DFT results

## interstitial H atom in the vicinity of the a-Al2O3/a-SiO2 interface, 3.6 Å into the amorphous SiO2 from interface 1, bonded to 1 O at charge +1, bonded to 1 Si at charge -1
r2SCAN results
remark: one site in one model; shallow levels aren't counted; its depth differs with its charge
stable charge with the Fermi level at the VBM of amorphous Al2O3: 1 e
stable charge with the Fermi level at the CBM of amorphous Al2O3: -1 e